DFT results

Si3H8 adsorbed on Si-terminated MnP-type RhSi(011) (axes b < a < c) precovered with 4.4 PF3 per nm², 1.58 nm² cell by r²SCAN+rVV10//rev-vdW-DF2 (remark: the same calculation in rev-vdW-DF2 missed its lab check on clean surfaces; it may split as it lands; an adsorbed state may be short-lived; it binds differently on the clean surface) => change in adsorption energy from the clean surface (positive if weaker) 0.93 eV
a-InGaZnO (In:Ga:Zn = 1:3:6), Zn atom (bonded to 4 O; 2.06 Å from the defect) at an O vacancy holding two H (charge +2; as one H on metal and a hydroxyl; the missing O was bonded to 1 Ga and 3 Zn; nearest metals Ga at 1.6 Å, Zn at 2.1 Å, Zn at 2.1 Å, Zn at 2.6 Å and In at 3.4 Å) by DFT (r2SCAN) (remark: not checked against measurements; a learned potential made the glass; without the cell's charged background, about 0.2 eV higher per unit of positive charge; with the core hole its sign may differ) => initial-state Zn 1s binding-energy shift (relative to its element's mean in the defect-free film) 0.46 eV, initial-state Zn 1s binding-energy shift (relative to the same atom without the defect) 0.23 eV
β-gallia, Fe dopant on a Ga site next to H at an interstitial site, on the Ga site with 6 O neighbours at a mean 2.00 Å, net spin 5 μB at charge +1 and 4 μB at charge 0, in a metastable form at charge +1 by DD-r²SCAN (remark: the host also self-traps holes; such barriers missed their lab check, and real ones can be far lower) => classical capture barrier from the configuration-coordinate curves (hole capture at charge 0) 2.14 eV, Marcus capture barrier (hole capture at charge 0) 1.84 eV
Aurivillius-phase SBT (No. 36), N at an interstitial site by hybrid DFT (HSE06) (remark: a lower state may be missing; the host's gap is unsure; this method missed its lab check) => transition level above valence band (+3/0) 2.23 eV, transition level below conduction band (+3/0) 1.53 eV, transition level above valence band (0/-1) 2.23 eV, transition level below conduction band (0/-1) 1.52 eV, transition level above valence band (-1/-3) 3.37 eV, transition level below conduction band (-1/-3) 0.39 eV
Al at the W(001)/TiN(001) coincidence interface, one solute atom per 0.80 nm², matched at 8:9 surface cells, rotated by 45°, TiN strained by -0.2% and -0.2% by DFT (r2SCAN) (remark: not checked against measurements; an idealized interface, with no sites tried inside the TiN) => free-surface segregation energy from a substitutional site in bulk W (negative if bound) (solute on the W fracture surface) -2.29 eV
diffusion of the pair of substitutional Al and a vacancy on Si sites along the Σ11 (113)[1-10] symmetric tilt grain boundary in fluorite CoSi2 by DFT (r2SCAN) (remark: not checked against measurements; a lower path may exist) => migration barrier (along [1-10]) 2.57 eV, migration barrier (along [33-2]) 2.74 eV, migration barrier in the easiest direction minus the bulk's 0.55 eV, migration barrier in the easiest direction minus the bulk's, plus the segregation energy -1.85 eV
one Se atom on freestanding h-BN monolayer with a V_B defect having its 3 rim sites occupied by substitutional O by transition-state theory on RPBE-D3(0) on r²SCAN+rVV10 geometries (remark: not checked against measurements; bonds of the sheet break open; the atom probably desorbs more easily than it passes; rough, by a factor of ten or more; no tunnelling) => log10 of the rate of crossing the barrier through the sheet in s⁻¹ (from where it lands, 25 °C) -43.0, log10 of the rate of crossing the barrier through the sheet in s⁻¹ (from where it lands, 400 °C) -12.6
ZnO (zinc(II) oxide), Ag dopant on a Zn site next to a S dopant on an O site, charge 0, spin 1/2, about C3v symmetry, nucleus: O with 3 Zn at 1.93 to 1.95 Å and 1 Ag at 2.19 Å, 2.19 Å from the atom with the most spin, mean of 3 alike by DD-PBE0 on HSE06 geometries => isotropic ¹⁷O hyperfine coupling a -16.4 MHz, axial ¹⁷O hyperfine coupling b (A∥ = a + 2b) -12.5 MHz, quadrupole coupling eQVzz/h of ¹⁷O 0.80 MHz, net spin on the atom (in its Voronoi cell) 0.071 electrons